{"formula": "the reaction Ta(CO)2* → Ta(CO)* + CO* on N-terminated ε-TaN(10-11)", "xc": "rev-vdW-DF2", "d_TS(Ta-C), breaking bond [angstrom]": 3.21, "abs(ν_imag) at the TS, rigid slab [cm⁻¹]": 61, "net adsorbate charge at the transition state from Bader analysis [e]": -0.59, "zero-point energy correction to the forward activation energy [eV]": 0.01}